According to ωB97M(2) with measured sublimation enthalpies, the reaction 1/2 [Cu(Me-amd)]2(g) + Zn(C2H5)2(g) → Cu(s) + Zn(Me-amd)(C2H5)(g) + 1/2 C2H4(g) + 1/2 C2H6(g) (Me-amd: N,N'-dimethylacetamidinate) (remark: the same calculation in ωB97M-V missed its lab check) has a reaction enthalpy at 298 K of -0.59 eV.
At the CCSD(T)//ωB97X-D3(BJ) level, gaseous N2H (name: diazenyl radical) (remark: not checked against measurements; the neutral has a lower form; this method's vertical and adiabatic electronic energies are in an impossible order, so at least one is poor) shows an adiabatic electron affinity (the anion is in loosely held pieces) of 1.17 eV.
At the r2SCAN ΔSCF level, a Ga atom (neighbours O at 1.85, 1.85 and 1.85 Å; H at 1.62 Å; nearest metal In at 2.98 Å; 1.62 Å from the defect) at an O vacancy holding one H (charge +1; as H on metal; the missing O was bonded to 2 Ga and 1 Zn; nearest metals Ga at 1.7 Å, Zn at 2.1 Å, Ga at 2.4 Å, Zn at 3.5 Å and Zn at 3.6 Å) in amorphous phase of In-Ga-Zn-O with 1:1:2 cation stoichiometry (remark: not checked against measurements; a learned potential made the glass; without the cell's charged background, about 0.2 eV higher per unit of positive charge) shows a core-level Ga 2p binding-energy shift (relative to its element's mean in the defect-free film) of 0.48 eV.
According to PBEsol on r2SCAN geometries, vacancy-mediated Ir diffusion in tungsten disilicide (WSi2) (space group I4/mmm) (substitutional on the W site, paired with a W vacancy, chemical potentials limited by the elemental phases or spontaneous vacancy formation, competing compounds neglected) (remark: the same calculation in r2SCAN missed its lab check; may not be converged with the cell's size; an upper bound; diffusion in real samples may be far faster) has an activation energy of diffusion with equilibrium vacancies (W-rich) of 9.48 eV and an activation energy of diffusion with equilibrium vacancies (Si-rich) of 8.14 eV.
According to DFT-r2SCAN, an In atom (bonded to 5 O; 3.75 Å from the defect) at an O vacancy holding one H (charge +1; as H on metal; the missing O was bonded to 1 In and 3 Zn; nearest metals In at 1.8 Å, Zn at 2.1 Å, Zn at 2.3 Å, Zn at 3.1 Å and Zn at 3.3 Å) in amorphous In-Zn mixed oxide with a molar In-to-Zn ratio of 1:1 (remark: such values missed their lab check, which had only other elements; a learned potential made the glass; includes a lasting rearrangement of the glass) has a quadrupole coupling C_Q of ¹¹⁵In of -86 MHz and a field-gradient asymmetry η of 0.32.
According to DFT-HSE06, an O vacancy near an interface of the Hf0.5Zr0.5O2/SiO2/Si(001) stack (interface 4 (bottom Si(001) face against a-SiO2), d = 2.2 Å into the SiO2, site bonded to 2 Si atoms) (remark: one site in one model) has a net spin moment (charge state +1) of 1 μB, a shortest distance across the vacancy, Si-Si (charge state +1) of 3.13 Å and a largest Hirshfeld spin of one atom, on Si (charge state +1) of 0.63 μB.
At the DFT-r2SCAN level, Mn-for-Co substitution at the coincidence-site-lattice interface of CoSi2(111) (Si-terminated) and Ru(0001) (solute coverage 1 atom per 0.86 nm², 7:13 coincidence cell, 5.2° rotation, Ru strained 2% and 2%) (remark: this method missed its lab check; an idealized interface, with no sites tried inside the Ru; the conductor would break within itself first) shows a Rice-Wang change in the work of separation per solute atom (negative if embrittling) (solute on the CoSi2 fracture surface) of 0.52 eV and a change in the work of separation per area (solute on the CoSi2 fracture surface) of 0.10 J/m².
At the r2SCAN+rVV10 level, one H2 molecule in amorphous GeSe2 (at one cell's lowest site, centred 3.15 Å from the nearest atom of the undisturbed glass, closest contact H to Se 3.05 Å) (remark: not checked against measurements; a learned potential made the glass) shows a solution energy (from the free gas, negative if bound) of -0.10 eV and a zero-point correction to the solution energy of 0.05 eV.
According to rev-vdW-DF2, the reaction HCOOH* → HCO* + OH* on Ir(111) precovered with 1.2 (EtCp) per nm² (1.61 nm² cell) (remark: this method missed its lab check on clean surfaces' barriers) has an activation barrier from the adsorbed reactant of 0.27 eV and a reverse activation barrier from the separately adsorbed products of 0.27 eV.
According to LAK on r2SCAN geometries, an O atom (bonded to 4 In; 3.47 Å from the defect) at two interstitial H from a split H2 (charge 0; as one H on metal and a hydroxyl; the metals nearest to either H are In at 1.7 Å, In at 2.7 Å, In at 2.8 Å, In at 2.9 Å and In at 3.2 Å) in amorphous In2O3 (remark: such values missed their lab check; a learned potential made the glass; includes a lasting rearrangement of the glass) has a quadrupole coupling C_Q of ¹⁷O of -1.77 MHz.
At the RPBE on r2SCAN geometries level, vacancy-mediated Sb diffusion in niobium (Nb) (space group Im-3m) (substitutional on the Nb site, paired with V_Nb) (remark: the same calculation in r2SCAN missed its lab check on differences between solutes) shows an activation energy of diffusion with equilibrium vacancies of 2.97 eV and an activation energy of diffusion at a fixed vacancy concentration of 0.36 eV.
According to DD-PBE0 on HSE06 geometries, a defect pair of a substitutional As impurity at the N site and a substitutional Mn impurity at the Ga site in wurtzite gallium nitride (space group P6_3mc) (charge +2, spin 1, about C3v symmetry, nucleus: N with 1 Mn at 1.81 Å and 3 Ga at 2.01 to 2.03 Å, 1.81 Å from the atom with the most spin, mean of 3 alike) has an isotropic ¹⁴N hyperfine coupling a of -3.54 MHz, an axial ¹⁴N hyperfine coupling b (A∥ = a + 2b) of -2.17 MHz, a quadrupole coupling eQVzz/h of ¹⁴N of 0.65 MHz and a net spin on the atom (in its Voronoi cell) of -0.061 electrons.